When MgCu₃Al₄Sn [I4̄m2] is calculated with r²SCAN, from the optical spectrum, the intraband plasma frequency is 6.63 eV.
We ran PBEsol, from the optical spectrum on vanadium(IV) sulfide [P3̄m1] (wavelength: 633, thickness: 200) and found that its intraband plasma frequency is 3.89 eV.
When Pt₂Al₃Si [Pn3̄m] is calculated with r²SCAN+rVV10, from the optical spectrum, the intraband plasma frequency is 6.24 eV.
We ran PBE, from the optical spectrum on Heusler ScNi₂Al (wavelength: 800, thickness: 10) and found that its intraband plasma frequency is 5.28 eV.